orthorhombic InAu3O2 (space group Pmma) / SCAN / DOS near E_F (about ±0.4 eV) 0.174 states/eV per atom
hexagonal Ca2Cd2AlAs (space group P-6), -0.5% biaxial strain parallel to (0001) / PBEsol / DOS near E_F (about ±0.4 eV) 0.283 states/eV per atom / E_strained − E_unstrained 0.369 meV/atom / average in-plane stress (σ_xx + σ_yy)/2 (tensile > 0) -0.399 GPa
monoclinic Al5BN3Sb3 (space group Cm), at 3 GPa / rSCAN / DOS near E_F (about ±0.4 eV) 0.188 states/eV per atom
trigonal ReNb3S4Se4 (space group P3m1) / r2SCAN / DOS near E_F (about ±0.4 eV) 0.654 states/eV per atom
trigonal Al4ZrC4 (space group P-3m1) / r2SCAN+SOC / DOS near E_F (about ±0.4 eV) 0.103 states/eV per atom
monoclinic trititanium pentaoxide (Ti3O5) (space group C2/m), -1% biaxial strain parallel to (100) / GFN1-xTB (tight binding) / DOS near E_F (about ±0.4 eV) 0.841 states/eV per atom / E_strained − E_unstrained 0.925 meV/atom / average in-plane stress (σ_xx + σ_yy)/2 (tensile > 0) -2.236 GPa
orthorhombic TaWMo2Si8 (space group Pmmm), -0.75% biaxial strain parallel to (100) / PBEsol / DOS near E_F (about ±0.4 eV) 0.216 states/eV per atom / E_strained − E_unstrained 2.016 meV/atom / average in-plane stress (σ_xx + σ_yy)/2 (tensile > 0) -3.232 GPa
tetragonal WCrO6 (space group P42_12) / PBE / DOS near E_F (about ±0.4 eV) 0.109 states/eV per atom
hexagonal ScB5N6 (space group P-6m2), with the lattice vectors of AlB5N6 / optB88-vdW / DOS near E_F (about ±0.4 eV) 0.091 states/eV per atom
Cd8SSe3Te4 (space group C2/m) / optB88-vdW (remark: doubtful) / DOS near E_F (about ±0.4 eV) 0.271 states/eV per atom
trigonal Ge2Sn (space group P3m1), -0.75% biaxial strain parallel to (0001) / PBE / DOS near E_F (about ±0.4 eV) 0.151 states/eV per atom / average in-plane stress (σ_xx + σ_yy)/2 (tensile > 0) -0.790 GPa
trigonal HfTi2Mo3N6 (space group P3m1) / MS2 / DOS near E_F (about ±0.4 eV) 0.383 states/eV per atom
TaMo2N3 (space group P-3m1), -0.75% biaxial strain in the (10-10) plane / r2SCAN / DOS near E_F (about ±0.4 eV) 0.399 states/eV per atom
W6ZnSiS6 (space group P-6) / r2SCAN / DOS near E_F (about ±0.4 eV) 0.286 states/eV per atom
trigonal NbMoN2 (space group P3m1) / PBE / DOS near E_F (about ±0.4 eV) 0.394 states/eV per atom
Pt6Si5 (space group P21/m), -3% uniaxial strain along [010], other dimensions held / r2SCAN / DOS near E_F (about ±0.4 eV) 0.138 states/eV per atom / E_strained − E_unstrained 11.54 meV/atom / uniaxial normal stress (compression negative) -8.279 GPa
Fe3Co4Ni2Ga3 (space group P-3m1) / PBE / DOS near E_F (about ±0.4 eV) 0.672 states/eV per atom / spin polarization P close to the Fermi level -37.55 % / maximum site-projected spin moment 2.825 μ_B
hexagonal W2MoReS8 (space group P-6m2) / r2SCAN+rVV10 / DOS near E_F (about ±0.4 eV) 0.291 states/eV per atom
tetragonal HfNbSiGeO8 (space group I-4m2) / PBE / DOS near E_F (about ±0.4 eV) 0.293 states/eV per atom
cubic RhCo (space group Fd-3m) / rSCAN / DOS near E_F (about ±0.4 eV) 1.087 states/eV per atom / spin polarization P close to the Fermi level -53.63 % / maximum site-projected spin moment 2.162 μ_B
monoclinic FeNi5O6 (space group C2/m) / PBE (remark: not the ground state; doubtful) / DOS near E_F (about ±0.4 eV) 0.591 states/eV per atom / spin polarization P close to the Fermi level -47.32 %
monoclinic WMo3SeTe7 (space group Pm), (001)-plane biaxial strain: +2.4%, cell clamped out of plane / rev-vdW-DF2 / DOS near E_F (about ±0.4 eV) 0.382 states/eV per atom / average in-plane stress (σ_xx + σ_yy)/2 (tensile > 0) 3.784 GPa
orthorhombic MoFeP (space group Pnma), +1% [001] uniaxial strain / PBEsol / DOS near E_F (about ±0.4 eV) 0.816 states/eV per atom / E_strained − E_unstrained 1.437 meV/atom / uniaxial normal stress (compression negative) 4.034 GPa
hexagonal Zr5AuSn3 (space group P6_3/mcm) / r2SCAN / DOS near E_F (about ±0.4 eV) 0.726 states/eV per atom